First-principles data

With DFT (PBE), we obtain for Li3La3Si4 (Amm2) (remark: doubtful: the cell and its end members may not have kept one structure) a ΔH_mix relative to La3Si2 (P4/mbm) and Li3Si2 (P4/mbm) of 163.6 meV per atom.